First-principles data

formula; space group; case; method; remark; isotropic ¹⁴N hyperfine coupling a [MHz]; axial ¹⁴N hyperfine coupling b (A∥ = a + 2b) [MHz]; quadrupole coupling eQVzz/h of ¹⁴N [MHz]; field-gradient asymmetry η; net spin on the atom (in its Voronoi cell) [electrons]; net s spin on the atom (in its PAW sphere) [electrons]
wurtzite AlN; P63mc; Li–Li complex (Li(Al)–Li(Al)), charge -1, spin 1/2, about C1 symmetry, nucleus: N with 1 N at 1.40 Å, 1 Li at 1.95 Å and 2 Al at 1.95 Å, with the most spin; DFT-HSE06; the ground state is unsure; 19.6; 23.5; -4.37; 0.82; 0.439; 0.012